DFT results

At the WC level, TiVNi2Si2Ge2 in Fmmm (remark: doubtful: it includes the strain energy of another functional's geometry) shows an E_mix (ref. TiVNi2Si4 and TiVNi2Ge4, both I4/mmm) of 17.67 meV/atom.